Formula  System  Functional  Remark  Optical effective mass of the holes [m_e]  Unscreened plasma energy [eV]
AlP (F-43m) with Be on 6.25% of the Al sites (1.5×10²¹ cm⁻³)  periodic array of neutral dopants, at the undoped r2SCAN lattice, no spin-orbit coupling  r2SCAN meta-GGA  the same calculation in HSE06 missed its lab check  0.659  1.78
AlAs (F-43m) with Mg on 1.56% of the Al sites (3.4×10²⁰ cm⁻³)  periodic array of neutral dopants, at the undoped r2SCAN lattice, no spin-orbit coupling  LAK on r²SCAN geometries  the same calculation in HSE06 missed its lab check  0.621  0.870